First-principles data

Formula, Case, Functional, Remark, "Binding energy versus interstitial F 5.5 Å into amorphous Al2O3, positive if bound, n-type limit with EF at the a-ZrO2 CBM [eV]"
oxygen-vacancy–fluorine complex near the interface of an amorphous ZrO2 film on amorphous Al2O3, 1.9 Å into the amorphous Al2O3 from interface 1, r²SCAN, one site in one model; includes a wider rearrangement of the stack; not checked against measurements, 0.60